First-principles data

PBEsol gives NaVO2S (space group P4/mmm) a lowest ω_opt(Γ) (< 0 if imaginary) of -428.7 cm⁻¹.